First-principles data

According to r2SCAN+rVV10, the reaction Si-H* + Zr(NMe2)4 → Si-Zr(NMe2)3* + HNMe2 (ligand exchange on a hydrogen-ended surface) on Si(100)-(2×1) with H-Si-Si-H surface dimers (1.18 nm² cell) has a product-state bond length of the newly formed Zr–Si bond of 2.82 Å.